First-principles data

| crystal | system | method | remark | highest occupied level of the slab (after the step, with any gaseous product gone, relative to vacuum) [eV] | lowest unoccupied level of the slab (after the step, with any gaseous product gone, relative to vacuum) [eV] | change in the cell's outward dipole (after the step, with any gaseous product gone, from the surface before the step) [e Å] |
|---|---|---|---|---|---|---|
| a-SiO2 (4.1 OH/nm²) | reaction O-H* + SiH2(NEt2)2 → O-SiH(NEt2)2* + H2 (first ligand exchange), computational cell spanning 1.45 nm^2 | r2SCAN+rVV10 | one patch of a glass that a learned potential made | -5.39 | -1.50 | 0.33 |